Calculated properties

La_i in amorphous Ti$_{37}$Al$_{27}$C$_{36}$, starting positions at the largest voids, after relaxation, mean over sites | DFT-r2SCAN (remark: this method missed its lab check; a learned potential made the glass; single hops understate the barrier to diffusion) | barrier of the easiest single hop 1.80 eV | solution energy at the easiest hop's saddle (against bulk La) 2.15 eV
cubic W in Pm$\bar{3}$n, Cu solute | RPBE on r2SCAN geometries (remark: the same calculation in r2SCAN missed its lab check on differences between solutes) | equilibrium activation energy of diffusion by vacancies, from its most stable site 6.17 eV